Compound; Space group; Theory; Result
hexagonal K6MgO4; P63mc; r2SCAN; heat of formation -1.51 eV per atom
cubic MgNiSn; F-43m; r2SCAN; "solar absorptivity of a planar surface 31 %; localized surface plasmon resonance quality factor −ε1/ε2 at 633 nm 0.77; reflectance at 633 nm 61 %; visible light transmittance of a film 10 nm thick 44 %; absolute reflectance anisotropy between polarizations at 633 nm 0 points; imaginary part of the interband dielectric function averaged over 800–2500 nm 17.3"